Relaxed structures from a DFT study of Ga in place of Ti at the head-to-tail 90° domain wall on (101) in tetragonal PbTiO3

They can include metastable forms and reference structures, such as a clean host or a free molecule. Learned potentials proposed many of the starting structures, and made any amorphous part.

The defect with the wall at one place (GaO156Pb52Ti51, charge -1), relaxed in r2SCAN+rVV10:
260
Lattice="5.7218 7.7498 0 -5.7218 7.7498 0 3.3436 -0.0001 37.0891" pbc="T T T"
O -1.306 1.938 0.437
O -4.179 5.813 0.381
O -1.306 5.813 0.437
O 1.543 5.813 0.382
O -4.179 9.688 0.381
O -1.306 9.688 0.437
O 1.543 9.688 0.382
O -1.306 13.563 0.438
O 0.143 3.875 1.805
O 0.143 7.75 1.805
O 5.865 7.75 1.805
O 0.143 11.625 1.805
Ti -0.05 1.938 2.066
Ti -0.05 5.813 2.066
Ti -0.05 9.688 2.066
Ti -0.05 13.563 2.066
Pb 2.709 3.875 2.199
Pb -3.013 7.75 2.199
Pb 2.708 7.75 2.199
Pb 2.709 11.625 2.199
O 1.491 1.938 3.24
O 1.491 5.813 3.24
O 1.491 9.688 3.24
O 1.491 13.563 3.24
O -1.371 5.813 3.255
O 4.351 5.813 3.255
O -1.371 9.688 3.255
O 4.351 9.688 3.255
O 2.804 3.875 4.658
O -2.918 7.75 4.658
O 2.804 7.75 4.658
O 2.804 11.625 4.658
Ti -3.165 5.813 4.934
Ti 2.557 5.813 4.934
Ti -3.165 9.688 4.934
Ti 2.557 9.688 4.934
Pb -0.421 3.876 5.054
Pb -0.421 7.75 5.054
Pb 5.301 7.751 5.054
Pb -0.421 11.625 5.054
O 1.244 1.938 6.105
O -1.608 5.813 6.102
O 1.244 5.813 6.104
O 4.114 5.813 6.102
O -1.608 9.688 6.102
O 1.244 9.688 6.105
O 4.114 9.688 6.102
O 1.244 13.563 6.105
O -0.307 3.875 7.525
O -0.307 7.75 7.525
O 5.414 7.75 7.525
O -0.308 11.625 7.525
Ti -0.558 1.938 7.801
Ti -0.559 5.813 7.801
Ti -0.558 9.688 7.801
Ti -0.559 13.563 7.801
Pb 2.186 3.875 7.929
Pb -3.536 7.75 7.929
Pb 2.186 7.751 7.929
Pb 2.186 11.626 7.929
O 1.005 1.937 8.961
O -1.87 5.813 8.973
O 1.006 5.813 8.96
O 3.851 5.813 8.972
O -1.871 9.687 8.973
O 1.005 9.688 8.961
O 3.851 9.688 8.973
O 1.005 13.563 8.963
O 2.297 3.875 10.388
O -3.424 7.75 10.389
O 2.297 7.751 10.388
O 2.298 11.626 10.389
Ti 2.055 1.938 10.669
Ti 2.055 5.813 10.668
Ti 2.055 9.689 10.669
Ti 2.054 13.563 10.671
Pb -0.926 3.875 10.802
Pb -0.926 7.751 10.802
Pb 4.796 7.75 10.801
Pb -0.926 11.626 10.801
O 0.732 1.937 11.832
O -2.113 5.813 11.835
O 0.731 5.813 11.829
O 3.61 5.813 11.832
O -2.113 9.689 11.833
O 0.732 9.689 11.832
O 3.609 9.687 11.834
O 0.732 13.563 11.834
O 4.907 7.749 13.25
O -0.815 11.627 13.25
O -0.813 3.874 13.253
O -0.813 7.752 13.253
Ti -1.026 5.813 13.547
Ti 4.695 5.813 13.547
Ti -1.025 9.691 13.55
Pb 1.718 3.87 13.642
Pb 1.718 7.757 13.642
Ti 4.697 9.685 13.55
Pb -4.003 7.75 13.652
Pb 1.719 11.627 13.652
O 0.517 1.933 14.675
O -2.358 5.813 14.728
O 0.519 5.813 14.667
O 3.35 5.813 14.714
O -2.366 9.686 14.721
O 0.517 9.693 14.675
O 3.356 9.69 14.721
O 0.515 13.563 14.683
O 1.859 3.873 16.081
O -3.841 7.75 16.091
O 1.859 7.753 16.081
O 1.881 11.626 16.092
Ti 1.884 1.942 16.375
Ti 1.866 5.814 16.351
Ti 1.884 9.685 16.376
Ti 1.878 13.564 16.383
Pb -0.996 3.863 16.517
Pb 4.749 7.727 16.538
Pb -0.996 7.766 16.517
Pb -0.973 11.652 16.537
O 0.433 1.935 17.546
O -2.427 5.813 17.541
O 0.422 5.813 17.535
O 3.276 5.813 17.504
O -2.418 9.698 17.52
O 0.433 9.691 17.546
O 3.304 9.678 17.521
O 0.441 13.563 17.556
O -0.929 3.874 18.941
O 4.779 7.748 18.942
O -0.93 7.753 18.941
O -0.942 11.628 18.942
Ti -0.702 5.814 19.213
Ga 5.043 5.813 19.235
Ti -0.718 9.696 19.226
Ti 5.004 9.681 19.226
Pb 2.303 3.903 19.324
Pb 2.303 7.725 19.324
Pb -3.526 7.696 19.363
Pb 2.195 11.682 19.363
O 0.598 1.915 20.405
O -2.228 5.814 20.4
O 0.612 5.814 20.394
O 3.454 5.813 20.393
O -2.257 9.693 20.398
O 0.598 9.711 20.405
O 3.465 9.684 20.399
O 0.719 13.562 20.471
O 2.139 3.876 21.817
O -3.554 7.761 21.83
O 2.14 7.75 21.817
O 2.168 11.615 21.831
Ti 2.423 5.813 22.047
Ti 2.413 1.949 22.071
Pb 5.407 7.706 22.135
Ti 2.414 9.678 22.071
Pb -0.314 11.67 22.136
Ti 2.39 13.563 22.054
Pb -0.338 3.88 22.176
Pb -0.338 7.747 22.176
O 0.839 1.938 23.244
O -2.017 5.814 23.248
O 0.833 5.814 23.237
O 3.716 5.813 23.248
O 0.839 9.689 23.245
O -2.012 9.698 23.264
O 3.71 9.678 23.264
O 0.851 13.563 23.272
O -0.48 3.874 24.663
O 5.248 7.746 24.677
O -0.48 7.752 24.663
O -0.474 11.63 24.677
Ti -0.212 5.813 24.904
Ti 5.512 5.813 24.928
Ti -0.21 9.698 24.903
Ti 5.512 9.678 24.903
Pb 2.771 3.874 25.022
Pb -2.948 7.748 25.018
Pb 2.771 7.751 25.022
Pb 2.774 11.628 25.019
O 1.084 1.939 26.103
O -1.788 5.813 26.091
O 1.083 5.813 26.102
O 3.932 5.813 26.096
O -1.788 9.689 26.093
O 1.084 9.687 26.103
O 3.934 9.688 26.092
O 1.087 13.563 26.124
O 2.628 3.876 27.519
O -3.092 7.751 27.521
O 2.628 7.75 27.519
O 2.63 11.625 27.521
Ti 2.896 1.938 27.763
Ti 2.893 5.813 27.768
Ti 2.896 9.688 27.763
Ti 2.893 13.563 27.764
Pb 0.154 3.874 27.872
Pb 0.154 7.752 27.873
Pb 5.878 7.753 27.878
Pb 0.156 11.623 27.878
O 1.32 1.939 28.944
O 1.318 5.813 28.943
O 1.32 9.687 28.944
O 1.322 13.563 28.949
O -1.527 5.813 28.955
O 4.194 5.813 28.958
O -1.527 9.688 28.956
O 4.195 9.687 28.955
O 0.019 3.875 30.37
O 0.019 7.75 30.37
O 5.742 7.751 30.373
O 0.02 11.625 30.373
Ti 0.281 5.813 30.621
Ti 6.005 5.813 30.623
Ti 0.283 9.687 30.622
Ti 6.005 9.689 30.622
Pb 3.266 3.875 30.734
Pb -2.456 7.75 30.732
Pb 3.266 7.751 30.734
Pb 3.266 11.625 30.732
O 1.588 1.939 31.807
O -1.291 5.813 31.797
O 1.587 5.813 31.806
O 4.431 5.813 31.799
O -1.29 9.687 31.798
O 1.588 9.687 31.807
O 4.432 9.688 31.798
O 1.588 13.563 31.809
O 3.132 3.875 33.224
O -2.59 7.75 33.224
O 3.132 7.75 33.224
O 3.132 11.625 33.224
Ti 3.379 1.938 33.48
Ti 3.379 5.813 33.48
Ti 3.379 9.688 33.48
Ti 3.378 13.563 33.48
Pb 0.646 3.875 33.588
Pb 0.645 7.75 33.588
Pb 6.367 7.751 33.588
Pb 0.645 11.625 33.588
O 1.815 1.938 34.649
O 1.814 5.813 34.648
O 1.814 9.688 34.649
O 1.814 13.563 34.649
O -1.028 5.813 34.665
O 4.694 5.813 34.666
O -1.028 9.687 34.665
O 4.694 9.688 34.665
O 0.498 3.875 36.059
O 0.498 7.75 36.059
O 6.22 7.75 36.059
O 0.498 11.625 36.059
Ti 0.674 5.813 36.334
Ti 6.396 5.813 36.334
Ti 0.674 9.688 36.334
Ti 6.396 9.688 36.334
Pb 3.652 3.875 36.42
Pb -2.07 7.75 36.42
Pb 3.651 7.75 36.42
Pb 3.651 11.625 36.42

The defect with the wall at one place (GaO156Pb52Ti51, charge -1), relaxed in r2SCAN+rVV10:
260
Lattice="5.7218 7.7498 0 -5.7218 7.7498 0 3.1135 -0.0001 37.0891" pbc="T T T"
O 1.329 1.938 0.383
O -1.52 5.813 0.438
O 1.329 5.813 0.383
O 4.202 5.813 0.438
O -1.52 9.688 0.438
O 1.329 9.688 0.383
O 4.202 9.688 0.438
O 1.328 13.563 0.383
O -0.07 3.875 1.806
O -0.07 7.75 1.806
O 5.652 7.75 1.806
O -0.07 11.625 1.806
Ti -0.265 1.938 2.065
Ti -0.265 5.813 2.065
Ti -0.265 9.688 2.065
Ti -0.265 13.563 2.065
Pb 2.492 3.875 2.197
Pb -3.229 7.75 2.197
Pb 2.493 7.75 2.197
Pb 2.493 11.625 2.197
O 1.278 1.938 3.24
O 1.278 5.813 3.24
O 1.278 9.688 3.24
O 1.278 13.563 3.24
O -1.584 5.813 3.255
O 4.138 5.813 3.255
O -1.584 9.688 3.255
O 4.138 9.688 3.256
O 2.594 3.875 4.658
O -3.128 7.75 4.658
O 2.594 7.75 4.658
O 2.594 11.625 4.658
Ti -3.375 5.813 4.931
Ti 2.347 5.813 4.931
Ti -3.375 9.688 4.931
Ti 2.347 9.688 4.931
Pb -0.631 3.875 5.049
Pb -0.631 7.75 5.049
Pb 5.091 7.75 5.049
Pb -0.631 11.625 5.049
O 1.035 1.938 6.104
O -1.816 5.813 6.1
O 1.035 5.813 6.104
O 3.906 5.813 6.1
O -1.816 9.688 6.1
O 1.035 9.688 6.105
O 3.906 9.688 6.1
O 1.035 13.562 6.104
O -0.512 3.875 7.523
O -0.512 7.75 7.523
O 5.21 7.75 7.523
O -0.512 11.625 7.523
Ti -0.763 1.938 7.795
Ti -0.763 5.813 7.795
Ti -0.763 9.688 7.795
Ti -0.763 13.562 7.795
Pb 1.981 3.875 7.924
Pb -3.74 7.75 7.924
Pb 1.981 7.75 7.924
Pb 1.981 11.625 7.924
O 0.801 1.938 8.96
O -2.074 5.813 8.968
O 0.801 5.813 8.959
O 3.647 5.813 8.968
O -2.075 9.688 8.968
O 0.801 9.688 8.96
O 3.647 9.688 8.968
O 0.801 13.562 8.959
O 2.097 3.875 10.385
O -3.624 7.75 10.385
O 2.097 7.75 10.385
O 2.098 11.625 10.385
Ti 1.852 1.938 10.663
Ti 1.851 5.813 10.663
Ti 1.852 9.688 10.663
Ti 1.851 13.563 10.663
Pb -1.127 3.875 10.793
Pb -1.126 7.75 10.793
Pb 4.595 7.75 10.793
Pb -1.127 11.625 10.793
O 0.535 1.937 11.83
O -2.311 5.813 11.826
O 0.534 5.813 11.829
O 3.411 5.813 11.825
O -2.311 9.688 11.825
O 0.535 9.689 11.83
O 3.411 9.688 11.825
O 0.534 13.563 11.829
O -1.014 3.875 13.249
O 4.708 7.75 13.248
O -1.014 7.751 13.249
O -1.015 11.626 13.248
Ti -1.248 5.813 13.535
Ti 4.471 5.813 13.536
Ti -1.248 9.689 13.536
Ti 4.474 9.688 13.536
Pb 1.494 3.874 13.656
Pb -4.229 7.752 13.656
Pb 1.494 7.753 13.656
Pb 1.493 11.624 13.655
O 0.307 1.937 14.687
O -2.572 5.813 14.703
O 0.307 5.813 14.684
O 3.144 5.813 14.699
O -2.575 9.686 14.699
O 0.307 9.689 14.687
O 3.147 9.69 14.699
O 0.305 13.563 14.688
O 1.62 3.877 16.099
O -4.096 7.751 16.1
O 1.62 7.75 16.098
O 1.626 11.625 16.1
Ti 1.464 1.941 16.398
Ti 1.46 5.814 16.388
Ti 1.464 9.686 16.398
Ti 1.46 13.563 16.394
Pb 4.233 3.884 16.522
Pb 4.233 7.743 16.522
Pb -1.512 7.758 16.51
Pb 4.211 11.62 16.51
O -2.76 5.814 17.53
O 2.959 5.814 17.522
O -2.749 9.693 17.515
O 2.972 9.684 17.515
O 0.097 1.936 17.576
O 0.096 5.814 17.574
O 0.097 9.691 17.576
O 0.104 13.563 17.578
O 4.364 3.87 18.944
O -1.336 7.751 18.947
O 4.364 7.757 18.944
O 4.386 11.626 18.948
Ti -1.157 5.814 19.216
Ga 4.563 5.813 19.196
Ti -1.175 9.691 19.225
Ti 4.547 9.686 19.225
Pb 1.838 3.896 19.339
Pb 1.839 7.73 19.339
Pb -4.02 7.683 19.368
Pb 1.703 11.694 19.368
O 3.026 1.942 20.403
O 0.163 5.814 20.409
O 3 5.814 20.397
O 5.983 5.814 20.442
O 0.155 9.712 20.41
O 3.026 9.686 20.403
O 5.878 9.666 20.41
O 3.048 13.564 20.401
O 1.69 3.874 21.816
O 1.69 7.753 21.816
O 7.435 7.757 21.824
O 1.713 11.62 21.824
Ti 1.969 5.813 22.046
Ti 1.959 1.945 22.069
Pb 4.949 7.705 22.124
Ti 1.96 9.682 22.069
Pb -0.773 11.671 22.124
Ti 1.942 13.563 22.057
Pb -0.788 3.878 22.168
Pb -0.788 7.749 22.167
O 0.384 5.813 23.241
O 3.264 5.814 23.248
O 0.389 9.692 23.244
O 6.111 9.685 23.244
O 3.256 1.945 23.263
O 6.12 5.814 23.264
O 3.256 9.682 23.263
O 3.253 13.564 23.25
O 4.797 3.881 24.675
O 4.797 7.746 24.675
O -0.927 7.753 24.666
O 4.794 11.624 24.666
Ti -0.656 5.813 24.903
Ti 5.064 5.813 24.923
Ti -0.657 9.698 24.901
Ti 5.065 9.678 24.901
Pb 2.326 3.875 25.019
Pb -3.393 7.75 25.019
Pb 2.326 7.752 25.019
Pb 2.328 11.627 25.019
O 3.487 1.939 26.093
O 0.637 5.813 26.104
O 3.485 5.813 26.096
O 6.36 5.814 26.119
O 0.637 9.689 26.103
O 3.486 9.687 26.093
O 6.358 9.687 26.103
O 3.487 13.563 26.093
O 2.181 3.876 27.521
O 2.181 7.75 27.521
O 7.906 7.751 27.523
O 2.184 11.625 27.523
Ti 2.452 1.938 27.763
Ti 2.448 5.813 27.767
Ti 2.452 9.688 27.763
Ti 2.45 13.563 27.764
Pb -0.289 3.874 27.871
Pb -0.289 7.752 27.871
Pb 5.434 7.752 27.876
Pb -0.288 11.624 27.876
O 0.873 5.813 28.944
O 6.598 5.813 28.949
O 0.874 9.688 28.945
O 6.596 9.689 28.945
O 3.749 1.939 28.957
O 3.748 5.813 28.959
O 3.749 9.687 28.957
O 3.749 13.563 28.957
O 5.296 3.875 30.375
O -0.427 7.75 30.373
O 5.296 7.751 30.375
O 5.295 11.625 30.373
Ti -0.163 5.813 30.621
Ti 5.561 5.813 30.622
Ti -0.161 9.687 30.621
Ti 5.56 9.688 30.621
Pb 2.823 3.875 30.733
Pb -2.899 7.75 30.732
Pb 2.823 7.75 30.733
Pb 2.823 11.625 30.732
O 3.987 1.938 31.8
O 1.142 5.813 31.808
O 3.986 5.813 31.801
O 6.865 5.813 31.81
O 1.143 9.687 31.808
O 3.987 9.688 31.8
O 6.865 9.689 31.808
O 3.986 13.563 31.799
O 2.687 3.875 33.227
O 2.687 7.75 33.227
O 8.409 7.75 33.227
O 2.687 11.625 33.227
Ti 2.935 1.938 33.48
Ti 2.935 5.813 33.48
Ti 2.935 9.688 33.48
Ti 2.934 13.563 33.48
Pb 0.202 3.875 33.587
Pb 0.201 7.75 33.587
Pb 5.923 7.75 33.587
Pb 0.201 11.625 33.587
O 1.369 5.813 34.65
O 4.249 1.938 34.667
O 4.249 5.813 34.667
O 7.091 5.813 34.651
O 1.37 9.688 34.65
O 4.249 9.688 34.667
O 7.091 9.688 34.65
O 4.249 13.563 34.667
O 5.775 3.875 36.061
O 0.053 7.75 36.06
O 5.775 7.75 36.061
O 5.775 11.625 36.06
Ti 0.229 5.813 36.334
Ti 5.951 5.813 36.334
Ti 0.229 9.688 36.334
Ti 5.951 9.688 36.334
Pb 3.206 3.875 36.419
Pb -2.516 7.75 36.419
Pb 3.206 7.75 36.419
Pb 3.206 11.625 36.419

The defect with the wall at one place (GaO156Pb52Ti51, charge -1), relaxed in r2SCAN+rVV10:
260
Lattice="5.7218 7.7498 0 -5.7218 7.7498 0 2.8701 -0.0001 37.0891" pbc="T T T"
O 1.337 1.938 0.38
O -1.511 5.813 0.436
O 1.337 5.813 0.38
O 4.211 5.813 0.435
O -1.511 9.688 0.435
O 1.337 9.688 0.38
O 4.211 9.688 0.435
O 1.337 13.562 0.38
O -0.062 3.875 1.804
O -0.062 7.75 1.804
O 5.66 7.75 1.804
O -0.062 11.625 1.804
Ti -0.257 1.938 2.063
Ti -0.257 5.813 2.063
Ti -0.257 9.688 2.063
Ti -0.257 13.563 2.063
Pb 2.502 3.875 2.197
Pb -3.22 7.75 2.197
Pb 2.501 7.75 2.197
Pb 2.502 11.625 2.197
O 1.285 1.938 3.239
O 1.285 5.813 3.239
O 1.285 9.688 3.239
O 1.285 13.563 3.238
O -1.576 5.813 3.253
O 4.146 5.813 3.253
O -1.576 9.688 3.253
O 4.145 9.688 3.253
O 2.599 3.875 4.656
O -3.123 7.75 4.656
O 2.599 7.75 4.656
O 2.599 11.625 4.656
Ti -3.37 5.813 4.931
Ti 2.352 5.813 4.932
Ti -3.37 9.688 4.932
Ti 2.352 9.688 4.932
Pb -0.625 3.875 5.05
Pb -0.625 7.75 5.05
Pb 5.096 7.75 5.05
Pb -0.625 11.625 5.05
O 1.04 1.938 6.104
O -1.812 5.813 6.099
O 1.04 5.813 6.104
O 3.91 5.813 6.099
O -1.812 9.687 6.099
O 1.04 9.687 6.104
O 3.91 9.688 6.099
O 1.04 13.563 6.103
O -0.51 3.875 7.523
O -0.51 7.75 7.523
O 5.212 7.75 7.523
O -0.51 11.625 7.523
Ti -0.761 1.938 7.797
Ti -0.762 5.813 7.797
Ti -0.761 9.688 7.797
Ti -0.761 13.563 7.797
Pb 1.984 3.876 7.927
Pb 1.984 7.75 7.927
Pb -3.738 7.751 7.927
Pb 1.984 11.625 7.927
O 0.802 1.938 8.961
O -2.073 5.813 8.969
O 0.801 5.813 8.963
O 3.65 5.813 8.969
O -2.073 9.688 8.968
O 0.801 9.687 8.962
O 3.649 9.687 8.968
O 0.802 13.563 8.96
O 2.098 3.876 10.388
O 2.098 7.75 10.388
O -3.624 7.751 10.387
O 2.098 11.625 10.387
Ti 1.851 1.939 10.666
Ti 1.85 5.813 10.668
Ti 1.851 9.687 10.666
Ti 1.851 13.563 10.665
Pb -1.125 3.876 10.799
Pb -1.125 7.75 10.798
Pb 4.596 7.75 10.797
Pb -1.125 11.626 10.797
O 0.536 1.939 11.834
O -2.311 5.813 11.828
O 0.536 5.813 11.836
O 3.411 5.813 11.828
O -2.31 9.687 11.826
O 0.536 9.687 11.834
O 3.412 9.689 11.826
O 0.535 13.563 11.83
O -1.017 3.877 13.253
O -1.017 7.749 13.253
O 4.707 7.751 13.251
O -1.015 11.625 13.251
Ti -1.257 5.813 13.541
Ti 4.465 5.813 13.539
Ti -1.255 9.688 13.538
Ti 4.467 9.688 13.538
Pb 1.489 3.877 13.671
Pb -4.234 7.756 13.661
Pb 1.489 7.75 13.671
Pb 1.488 11.62 13.661
O 0.3 1.942 14.696
O -2.584 5.813 14.698
O 0.297 5.813 14.705
O 3.142 5.813 14.701
O -2.581 9.69 14.696
O 0.3 9.685 14.696
O 3.141 9.687 14.696
O 0.303 13.563 14.688
O 1.607 3.88 16.12
O 1.606 7.747 16.12
O -4.115 7.754 16.109
O 1.608 11.623 16.109
Ti 1.406 1.939 16.411
Ti 1.406 5.814 16.413
Ti 1.406 9.688 16.411
Ti 1.417 13.564 16.388
Pb -1.57 3.868 16.527
Pb -1.57 7.76 16.527
Pb 4.16 7.752 16.532
Pb -1.561 11.625 16.531
O -2.779 5.814 17.539
O -2.779 9.691 17.536
O 2.943 9.686 17.536
O 0.062 1.94 17.581
O 0.072 5.813 17.594
O 2.945 5.814 17.563
O 0.062 9.688 17.581
O 0.081 13.563 17.569
O 4.304 3.862 18.949
O 4.305 7.765 18.949
O -1.414 7.751 18.951
O 4.307 11.626 18.951
Ti -1.419 5.814 19.232
Ga 4.278 5.813 19.174
Ti -1.423 9.69 19.241
Ti 4.299 9.687 19.241
Pb 7.039 7.677 19.348
Pb 1.318 11.7 19.349
Pb 1.488 3.894 19.357
Pb 1.487 7.733 19.358
O 2.858 1.957 20.426
O -0.02 5.814 20.405
O 2.783 5.814 20.412
O 5.774 5.813 20.389
O -0.007 9.697 20.401
O 2.858 9.671 20.426
O 5.715 9.682 20.401
O 2.861 13.564 20.417
O 1.452 3.87 21.815
O 1.452 7.757 21.815
O 7.195 7.753 21.812
O 1.474 11.624 21.812
Ti 1.731 5.814 22.03
Ti 1.707 1.934 22.058
Pb 4.684 7.718 22.14
Ti 1.708 9.693 22.059
Pb -1.037 11.657 22.14
Ti 1.701 13.563 22.052
Pb -1.034 3.882 22.163
Pb -1.034 7.744 22.163
O 0.138 5.814 23.238
O 3.019 5.814 23.25
O 5.872 5.813 23.246
O 0.142 9.697 23.238
O 5.864 9.681 23.238
O 3.003 1.942 23.262
O 3.003 9.684 23.262
O 3.005 13.564 23.253
O 4.551 3.88 24.662
O 4.551 7.746 24.662
O -1.169 7.754 24.663
O 4.552 11.623 24.663
Ti -0.896 5.813 24.898
Ti 4.817 5.813 24.913
Ti -0.902 9.694 24.901
Ti 4.82 9.682 24.9
Pb 2.079 3.875 25.011
Pb -3.638 7.749 25.015
Pb 2.08 7.75 25.012
Pb 2.084 11.627 25.016
O 3.245 1.941 26.09
O 0.397 5.813 26.099
O 3.246 5.813 26.092
O 6.117 5.813 26.106
O 0.394 9.69 26.098
O 3.245 9.685 26.09
O 6.116 9.686 26.097
O 3.246 13.563 26.089
O 1.941 3.876 27.517
O 1.941 7.75 27.517
O 7.665 7.751 27.518
O 1.944 11.625 27.518
Ti 2.212 1.939 27.76
Ti 2.209 5.813 27.762
Ti 2.212 9.687 27.76
Ti 2.212 13.563 27.76
Pb -0.529 3.875 27.869
Pb -0.529 7.75 27.869
Pb 5.194 7.751 27.873
Pb -0.527 11.624 27.873
O 0.634 5.813 28.94
O 6.358 5.813 28.942
O 0.635 9.688 28.94
O 6.356 9.688 28.94
O 3.51 1.939 28.953
O 3.509 5.813 28.954
O 3.51 9.687 28.953
O 3.511 13.563 28.953
O 5.059 3.875 30.37
O -0.663 7.75 30.369
O 5.059 7.75 30.37
O 5.058 11.625 30.368
Ti -0.4 5.813 30.618
Ti 5.324 5.813 30.619
Ti -0.399 9.687 30.618
Ti 5.323 9.688 30.618
Pb 2.586 3.875 30.73
Pb -3.136 7.75 30.729
Pb 2.586 7.75 30.73
Pb 2.585 11.625 30.729
O 3.75 1.938 31.796
O 0.906 5.813 31.804
O 3.75 5.813 31.797
O 6.629 5.813 31.805
O 0.907 9.687 31.804
O 3.75 9.688 31.796
O 6.629 9.689 31.804
O 3.75 13.563 31.796
O 2.452 3.875 33.223
O 2.451 7.75 33.223
O 8.173 7.75 33.222
O 2.451 11.625 33.222
Ti 2.699 1.938 33.477
Ti 2.7 5.813 33.477
Ti 2.699 9.688 33.477
Ti 2.699 13.562 33.477
Pb -0.034 3.875 33.585
Pb -0.034 7.75 33.585
Pb 5.688 7.75 33.585
Pb -0.034 11.625 33.585
O 1.134 5.813 34.647
O 6.856 5.813 34.647
O 1.134 9.688 34.646
O 6.856 9.688 34.647
O 4.014 1.938 34.663
O 4.014 5.813 34.664
O 4.014 9.688 34.663
O 4.014 13.562 34.663
O 5.54 3.875 36.057
O -0.182 7.75 36.057
O 5.54 7.75 36.057
O 5.54 11.625 36.057
Ti -0.005 5.813 36.332
Ti 5.717 5.813 36.332
Ti -0.005 9.688 36.332
Ti 5.717 9.688 36.332
Pb 2.973 3.875 36.417
Pb -2.749 7.75 36.417
Pb 2.973 7.75 36.417
Pb 2.973 11.625 36.417
